Calculated properties

We ran hybrid DFT (HSE06) on Cr$_5$MgS$_8$ (I-4m2) and found that its theoretical band gap is 1.25 eV.

When Cu2CdSiSeS3 (Cm) is calculated with hybrid DFT (HSE06), the theoretical band gap is 2.09 eV.

We ran r2SCAN+U on Ce$_5$C$_2$Br$_9$ (Pnma) and found that its theoretical band gap is 1.50 eV.

We ran hybrid DFT (HSE06) on SrTiO3 (P63/mmc) and found that its theoretical band gap is 3.33 eV. In the lab, SrTiO3 (Pm-3m) shows a band gap of 3.2 eV (298 K).

When C$_{24}$H$_{14}$O$_4$ (P-1) is calculated with hybrid DFT (HSE06), the theoretical band gap is 3.47 eV.

When BeNa$_2$Te$_2$ (Ibam) is calculated with hybrid DFT (HSE06), the theoretical band gap is 2.98 eV.

We ran hybrid DFT (HSE06) on ordered NaGaTe1.5S0.5 (C2) and found that its theoretical band gap is 2.61 eV.

We ran hybrid DFT (HSE06) on SnAgLiCl$_4$ (Imma) and found that its theoretical band gap is 3.81 eV.